Simulation summary

LiHTaNbO6 (R3)
functional: DFT-PBEsol
remark: doubtful
electron effective mass: 1.59 m0

AlGaMgO4 (R3m), at 3 GPa
functional: DFT-r2SCAN
electron effective mass: 0.34 m0